First-principles data

Compound	Case	Functional	Remark	Result
surface step AlCl3* + CuI* → AlCl3I* + Cu* on the aluminum-terminated (001) face of θ-CuAl2	-	harmonic transition-state theory on r²SCAN+rVV10//rev-vdW-DF2	the same calculation in rev-vdW-DF2 missed its lab check on barriers	log10 of the forward rate constant in s⁻¹ (200 °C, per site at unit coverages) 4.8; log10 of the forward rate constant in s⁻¹ (300 °C, per site at unit coverages) 6.0; log10 of the forward rate constant in s⁻¹ (400 °C, per site at unit coverages) 6.9
interfacial H in the Ir(111)/N-TiN(111) coincidence interface (N-terminated TiN)	one solute atom per 1.02 nm², with TiN strained 0.8% and 0.8% to fit a 16:13 surface-cell match at 13.9° rotation	RPBE	the same calculation in r2SCAN missed its lab check; an idealized interface, with no sites tried inside the TiN	Rice-Wang change in the work of separation per solute atom (negative if embrittling) (solute on the Ir fracture surface) -0.67 eV
perovskite SrTiO3 containing 1 Sr vacancy and 2 interstitial H per 8 formula units	cell relaxed to zero stress, most favorable configuration found, in space group Pm, pseudocubic coordinate system with a ≤ b ≤ c	r²SCAN+rVV10	not checked against measurements; the cell is polar, so this may be a frozen ferroelectric's response; omits the quantum motion that keeps real SrTiO3 non-polar; includes local shifts around the defects	ionic polarization from formal charges 20.2 μC/cm²
W→Ir substitution (W in place of Ir) at the Σ3 (112)[1-10] symmetric tilt GB in CsCl-structure IrAl	Ir-site substitution, d = 1.4 Å from the GB plane, GB area per solute 0.88 nm²	r2SCAN meta-GGA	not checked against measurements	segregation energy from a substitutional site in bulk IrAl (negative if bound) 0.23 eV
unpassivated CuO(111) surface	reaction Cu(hfac)2* + 2 H* (on O) → Cu vacancy holding 2 H + Cu(hfac)2(g) at a top Cu atom (originally bonded to 3 O), surface area of 1.39 nm² per cell	rev-vdW-DF2//r²SCAN+rVV10	not checked against measurements; a state may be metastable; another spin state is close in energy; crowded by its periodic images; its electronic state is in doubt; r2SCAN+rVV10 distorts this crystal's cell	desorption energy of the etch product 1.72 eV
non-crystalline In–Ga–Zn oxide with [In]:[Ga]:[Zn] = 4:2:3	Zn atom (bonded to 4 O at 1.94 to 2.08 Å), undefected host, quenched structure no. 6	r2SCAN meta-GGA	such values missed their lab check; a learned potential made the glass	quadrupole coupling C_Q of ⁶⁷Zn -20.8 MHz; field-gradient asymmetry η 0.19
amorphous In-Ga-Zn oxide (In:Ga:Zn = 1:1:4)	O atom (bonded to 2 In and 1 Ga; 2.98 Å from the defect) at interstitial H (charge +1; as a hydroxyl; nearest metals Zn at 2.5 Å, Zn at 2.5 Å, In at 2.6 Å, Zn at 2.7 Å and In at 2.7 Å)	r2SCAN meta-GGA	not checked against measurements; a learned potential made the glass; includes a lasting rearrangement of the glass; without the cell's charged background, about 0.2 eV higher per unit of positive charge; with the core hole its sign may differ	initial-state O 1s binding-energy shift (relative to its element's mean in the defect-free film) -0.26 eV; initial-state O 1s binding-energy shift (relative to the same atom without the defect) 0.00 eV
aqueous cleavage of the Si-O bond of Si(OH)-O at a corner of the prism Si6O9, on the edge between its two triangles, whose other corners bear H (a cluster model of SiO2) by acid hydrolysis with H3O⁺	explicit solvation by 3 further H2O, 1 mol dm⁻³ etchant, by an associative mechanism	LC-ωPBE-D3(BJ)/SMD//B3LYP-D4	this method missed its lab check; the change with temperature is unreliable; probably too high, as the hydronium must stay beside the bond	log10 of the Eyring rate per bond in s⁻¹ (80 °C, 1 mol/L of etchant) -3.2; log10 of the Eyring rate per bond in s⁻¹ (160 °C, 1 mol/L of etchant) -1.8